First-principles data

Within DFT-PBEsol, P_N (4-fold site) in Li4Ca3Si2N6 (space group C2/m) (1 in every 12 substituted) is found to have a ΔE_sub of 1.7 eV.

NaCl-type yttrium monotelluride was studied in hybrid DFT (HSE06), where its electronic DOS in a window of about ±0.4 eV centered on the Fermi energy equals 0.582 states/eV per atom, its isotropic shear modulus μ (Hill approximation) equals 20.09 GPa, its modulus of elasticity (Hill average) equals 54.80 GPa, its elastic tensor component C11 equals 171.0 GPa, its elastic tensor component C12 equals 15.39 GPa and its elastic tensor component C44 equals 4.10 GPa.

TlMnCl3 (space group Pnma) was studied in PET-OMat-S (machine-learned potential), where its atomic volume equals 26 A^3/atom.

The (100) surface of TlFeS2 (space group C2/m) (10.1 Å film) was studied in DFT (r2SCAN) (remark: not the ground state; doubtful), where its specific surface energy equals 0.2 J m⁻².

Sr2O5I (space group C2) was studied in DFT (r2SCAN), where its shortest nearest-neighbor distance equals 1.834 Å.

Within DFT-PBEsol, Na substituting for K in KH (space group Fm-3m) (1 in 16) is found to have a computed largest energy gap near the Fermi level of 2.969 eV and a computed highest occupied to lowest unoccupied eigenvalue gap of 2.969 eV.

Within DFT-PBEsol, the (100) surface of BaTiRhP2 (space group I-4m2) (3.9 Å slab) is found to have an electronic DOS in a window of about ±0.2 eV centered on the Fermi energy of 0.742 states/eV per atom.

Within r²SCAN+D3(BJ), HfZrW4 (space group F-43m) is found to have an electronic DOS in a window of about ±0.4 eV centered on the Fermi energy of 0.420 states/eV per atom.

SbAlTe3 (space group P-1) was studied in N12-SX (remark: doubtful), where its hole conductivity effective mass (directional harmonic mean) equals 0.553 m_e.

Within hybrid DFT (HSE06), the (110) surface of ordered Hf0.2Ti0.8C (space group I4/m) (9.8 Å slab) is found to have a computed energy gap of 0.0 eV.

Within PET-OMat-S (machine-learned potential), the (11-20) surface of GaBNP (space group P3m1) (9.5 Å slab) is found to have a specific surface energy of 0.9 J m⁻².

Within DFT-PBEsol, the (010) surface of TbH2O2Cl (space group P2_1/m) (3.6 Å slab) (remark: not the ground state; doubtful: the cells may differ in a second way, such as a distortion that only some of them made, so their differences needn't come from the stated change) is found to have an E_vac − E_VBM of 4.3 eV.

Within DFT (LDA), the (001) surface of TaCo2B4 (space group Immm) (6.2 Å slab) is found to have an electronic DOS in a window of about ±0.2 eV centered on the Fermi energy of 0.672 states/eV per atom.

Within DFT-PBEsol, HgIn4P4S (space group R3m) is found to have a formation energy of -0.2 eV atom⁻¹.

Within rVV10, Sb_V (site 1 of 2) in TaWV2S8 (space group Pmm2) (1 in every 4 substituted) (remark: doubtful) is found to have a cell spin magnetic moment of 1.884 Bohr magnetons.

Within hybrid DFT (HSE06), LiNbRhIn (space group F-43m) is found to have an atomic volume of 16 A^3/atom.

Ti_i^{0} in Ti4N (space group Pm-3m) (supercell of 35 atoms) was studied in hybrid DFT (HSE06), where its electronic DOS in a window of about ±0.4 eV centered on the Fermi energy equals 0.619 states/eV per atom.

Within r²SCAN+rVV10, the (001) surface of lanthanum scandate (space group P2_1/m) (19.2 Å slab) is found to have a specific surface energy of 0.8 J m⁻².

The (100) surface of Sr2CdSb2 (space group Cmc2_1) (4.7 Å slab) was studied in DFT (r2SCAN), where its specific surface energy equals 0.7 J m⁻².

Within HSE06+D3(BJ), S_Mo^{0} (next to 4 S and 2 Se) in Nb2Mo3S7Se3 (space group Cm) (supercell of 45 atoms) is found to have an electronic DOS in a window of about ±0.4 eV centered on the Fermi energy of 0.250 states/eV per atom.

Ru5Pt (space group P-6m2) was studied in DFT (LDA), where its electronic DOS in a window of about ±0.2 eV centered on the Fermi energy equals 0.919 states/eV per atom.

Within DFT (LDA), Se_As in ordered GaP0.25As0.5Sb0.25 (space group P-42m) (1 in every 8 substituted) is found to have a computed highest occupied to lowest unoccupied eigenvalue gap of 0.000 eV.

Within r²SCAN+SOC, La2Ru2Al (space group Immm) is found to have an electronic DOS in a window of about ±0.2 eV centered on the Fermi energy of 0.581 states/eV per atom.

The (110) surface of Sc4TiIn5 (space group P4/mmm) (8.8 Å slab) was studied in DFT (r2SCAN) (remark: doubtful: two programs disagree under PBEsol), where its magnetization M equals 0.0 μB/atom.